First-principles data

B substituted at the Ni position in non-crystalline Ni55W45, mean over sites; DFT (r2SCAN) (remark: this method missed its lab check; a learned potential made the glass; some hops differ from the host atom's; only 2 sites gave a value; sites were chosen for an easy hop of the host's atom); vacancy-assisted diffusion activation energy measured from the Ni self-diffusion value (difference of migration barriers, less the binding to the vacancy): -0.53 eV
Be on Ni's site in amorphous Ni60Nb40, mean over sites; RPBE on r2SCAN geometries (remark: the same calculation in r2SCAN missed its lab check; a learned potential made the glass; some hops differ from the host atom's; only 2 sites gave a value; sites were chosen for an easy hop of the host's atom); vacancy-assisted diffusion activation energy measured from the Ni self-diffusion value (difference of migration barriers, less the binding to the vacancy): 0.08 eV